Simulation summary

a Ga dangling bond (backed by three N) near the interface of Al2O3 on Al0.25Ga0.75N(0001), 0.9 Å into the Al0.25Ga0.75N from interface 1, the Ga face, (0001), of Al0.25Ga0.75N against Al2O3, total charge 0, reaction: Ga• + H2 → Ga-H + H
functional: HISS
remark: one path at one site in one model; the end was held apart, and is no minimum; not checked against measurements
reverse barrier: 0.12 eV
reaction energy (final less initial state): 0.56 eV

Mo(CO)2* dissociation into Mo(CO)* and CO* on Mo(321)
functional: rev-vdW-DF2
remark: this method puts whole depositions too far uphill
reaction energy (each species adsorbed separately): 0.27 eV

a single C adatom on bare AlN(10-10)
functional: r²SCAN+rVV10
distance to the nearest N atom (at its lowest site): 1.26 Å
height above the clean surface's outermost atom (at its lowest site): 0.84 Å
Bader charge (at its lowest site): 0.17 e
magnitude of its Hirshfeld spin moment (at its lowest site): 0.50 μB

polar orthorhombic (Pca21) ZrO2 with Sr on 3.12% of the cation sites and compensating vacancies on 1.56% of the O sites, (111) film at 0% biaxial strain, one quasi-random Zr31SrO63 cell, uniform polarization reversal with oxygen crossing the cation planes, through Pbcm
functional: HSE06 on r²SCAN+rVV10 geometries
computed band gap (at the transition state): 4.88 eV

C2H6(a) → 2 CH3(a) over Ru(0001)
functional: rev-vdW-DF2
remark: not checked against measurements
reaction energy (each species adsorbed separately): -0.49 eV

hydroxylated low-cristobalite SiO2(101) with 4.9 non-geminal silanols per nm², etch step (*NH)2(*O)SiF + H2O(g) → (*NH)(*O)SiF(OH) + *NH2 (H2O breaking the Si-N back bond; NH in place of two of the site's O neighbours), 1.63 nm² cell
functional: transition-state theory on ωB97M-V//r²SCAN+rVV10 with a CCSD(T) cluster correction
remark: r2SCAN+rVV10 missed its lab check on barriers
log10 of the rate of crossing the barrier in s⁻¹ (from the gas at 1 Torr, per free site, 25 °C): -14.6
log10 of the rate of crossing the barrier in s⁻¹ (from the gas at 1 Torr, per free site, 250 °C): -7.6
log10 of the rate of crossing the barrier in s⁻¹ (from the gas at 1 Torr, per free site, 600 °C): -3.8
log10 of the rate constant of crossing the barrier in s⁻¹ (from the adsorbed state, 25 °C): -12.5
log10 of the rate constant of crossing the barrier in s⁻¹ (from the adsorbed state, 250 °C): -2.0
log10 of the rate constant of crossing the barrier in s⁻¹ (from the adsorbed state, 600 °C): 3.6

aqueous cleavage of the As-O bond of As(OH)2-OAs(OH)2 (a cluster model of the native oxide of a III-V compound of As) by HCl, 3 further explicit waters, etchant at 1 mol/L, its parts already together, direct path with no adduct
functional: ωB97M-V/SMD//B3LYP-D4
remark: this method missed its lab check
Gibbs energy barrier at 25 °C (largest rise from the reactants or any minimum reached first): 52.2 kJ/mol
log10 of the Eyring rate per bond in s⁻¹ (25 °C, 1 mol/L of preassociated etchant): 3.6

gaseous ZnMeEt, name: ethyl(methyl)zinc
functional: ωB97X-D3(BJ)
zero-point energy: 2.725 eV

Pt substituting for one Si atom at a depth of 1.4 Å in Si-terminated RhSi(011) (MnP structure), axes b < a < c, Pt relaxes off the site
functional: rev-vdW-DF2
height of Pt above the clean surface's top atoms: 0.60 Å
displacement of Pt from the lattice site: 1.98 Å
distance from Pt to the nearest Si: 2.27 Å
distance from Pt to the nearest Rh: 2.59 Å
Bader charge of Pt: -0.69 e
largest displacement of a host atom: 0.20 Å

the aqueous oxidation of the Si-Si bond of Si(SiH3)(OH)2-SiH3 (a cluster model of silicon) by H2O2 with HF, 3 further explicit waters, etchant at 1 mol/L, its parts already together, an alternative to the lowest path found, multistep oxidation
functional: PBE0-D3(BJ)/SMD//B3LYP-D4
remark: this method missed its lab check
Gibbs energy barrier at 25 °C (largest rise from the reactants or any minimum reached first): 74.5 kJ/mol

rutile TiO2 (space group P42/mnm), Ga on Ti's site, charge 0, spin 1/2, about C1 symmetry, nucleus: Ti with 6 O at 1.84 to 2.14 Å, 2.14 Å from the atom with the most spin
functional: HSE06 hybrid DFT
net p spin on the atom (in its PAW sphere): -0.003 electrons
net d spin on the atom (in its PAW sphere): -0.019 electrons

gas-phase dissociation InCl2(OEt) → InCl2 + OEt
functional: B2GP-PLYP-D3(BJ)//ωB97X-D3(BJ)
remark: not checked against measurements; a structure keeps a stray imaginary mode
bond dissociation energy at 0 K: 2.92 eV

step MoO(OH)* + H* → MoO* + H2O* on Mo3Si(110) with Si termination
functional: RPBE//rev-vdW-DF2
remark: the saddle is only one stage's, and another may be higher; DFT didn't follow the whole path
activation barrier from the separately adsorbed reactants: 0.98 eV

slab model of the orthorhombic Pca21 Hf0.5Zr0.5O2 (011) surface (free-standing, 8 cation layers), polar axis c, Hf and Zr in alternate planes, with 4 H2O taken up on each face and 1 × (H⁺ taken off on the positive face and H⁺ added on the negative face) per 37 Å² cell
functional: r²SCAN+rVV10
remark: not checked against measurements
mean bond length in cation layer 1 (counted from the polarization's positive face): 2.112 Å
mean bond length in cation layer 2 (counted from the polarization's positive face): 2.149 Å
mean bond length in cation layer 3 (counted from the polarization's positive face): 2.139 Å
mean bond length in cation layer 4 (counted from the polarization's positive face): 2.140 Å
mean bond length in cation layer 5 (counted from the polarization's positive face): 2.139 Å
mean bond length in cation layer 6 (counted from the polarization's positive face): 2.140 Å

reaction Cu(dmap)* → Cu(CH3N(CH3)CH2C(CH3)O)* + H* on Al-terminated θ-CuAl2(001), dmap: 1-dimethylamino-2-propoxide
functional: harmonic transition-state theory on optB88-vdW//rev-vdW-DF2
remark: the same calculation in rev-vdW-DF2 missed its lab check on barriers; the barrier may be too low, as DFT didn't follow the whole path
log10 of the forward rate constant in s⁻¹ (200 °C): -2.0
log10 of the forward rate constant in s⁻¹ (300 °C): 0.8
log10 of the forward rate constant in s⁻¹ (400 °C): 2.7
log10 of the backward rate constant in s⁻¹ (300 °C, per site at unit coverages): 3.4

borophosphosilicate glass with three B and two P to 14 Si (modelled as Si28B6P4O75), one H2O molecule, at one cell's bottleneck, in a ring of 6 Si, 3 B, 1 P and 10 O atoms, centred 1.98 Å from the nearest atom of the undisturbed glass, closest contact H to O 1.77 Å, at the transition state
functional: r²SCAN+rVV10
remark: the glass is a bond-switching model
Bader charge of the molecule: 0.00 e
longest bond length in the molecule: 0.972 Å
largest displacement of an atom of the glass: 0.59 Å
strain energy of the glass: 0.42 eV

wurtzite-structure Al0.83Sc0.17N with 12.5% of its cation sites occupied by In, stress-free, one quasi-random Al34Sc8In6N48 cell, uniform polarization reversal through the layered hexagonal structure
functional: DFT (PBEsol)
remark: not checked against measurements
switching barrier: 160.9 meV per formula unit
energy of the reversed state relative to the start, with the dopants left in place: 2.6 meV per formula unit
spontaneous polarization (half the charge switched along c): 121.0 μC/cm²

adsorbed indium cluster of 5 atoms on clean ZrN(100), lowest heaped or upright form
functional: r²SCAN+rVV10
remark: the program warned about an electronic state
shortest In-In distance within the cluster: 2.97 Å
shortest distance to a surface N atom: 2.44 Å
net Bader charge on the cluster: -0.89 e
net Hirshfeld spin moment on the cluster: 0.0 μB
adhesion energy against the free cluster frozen in this shape (positive if bound): 7.13 eV

HfO2 (space group Pca21), vacancy of O next to a vacancy of O, in its lowest form at each charge
functional: HSE06 hybrid DFT
remark: not checked against measurements
relaxation volume (charge 0): -4.1 Å³
slope of the formation energy with tensile biaxial strain in the (001) plane (charge 0): 24 meV/%
slope of the formation energy with tensile strain under uniaxial stress along [100] (charge 0): 8 meV/%

amorphous InGaZnO_x (In/Ga/Zn molar ratio 3/1/1), O atom (bonded to 3 In at 2.02 to 2.09 Å), defect-free, quenched sample 4
functional: r²SCAN with semicore states
remark: such values missed their lab check; a learned potential made the glass
quadrupole coupling C_Q of ¹⁷O: 4.07 MHz

amorphous In-Ga-Zn oxide (In:Ga:Zn = 1:2:1), O atom (bonded to 3 In and 1 Zn; 3.26 Å from the defect) at an O vacancy (charge 0; the missing O was bonded to 1 In, 2 Ga and 1 Zn; nearest metals Ga at 1.6 Å, In at 1.7 Å, Ga at 2.5 Å, Zn at 2.6 Å and In at 3.8 Å)
functional: HSE06 on r²SCAN geometries
remark: such values missed their lab check; a learned potential made the glass
quadrupole coupling C_Q of ¹⁷O: -3.67 MHz

EI fragmentation BH(NH2) + e⁻ → [NH2]⁺ + BH + 2e⁻ (gas phase)
functional: r²SCAN-D4//ωB97X-D3(BJ)
remark: not checked against measurements
thermochemical threshold energy at 0 K: 16.50 eV

decomposition of CHCCCHC* into CHCC* + CHC* on the Si-terminated (021) facet of TiSi2 in the C49 structure (cell axes a < c < b)
functional: harmonic transition-state theory on r²SCAN+rVV10//rev-vdW-DF2
remark: the same calculation in rev-vdW-DF2 missed its lab check on barriers
log10 of the backward rate constant in s⁻¹ (300 °C, per site at unit coverages): 4.2

cristobalite-like germanium(IV) selenide (space group I-42d, #122), Fe_Ge
functional: HSE06 hybrid DFT
remark: this method missed its lab check
highest stable charge: 0.00 e
lowest stable charge: -2 e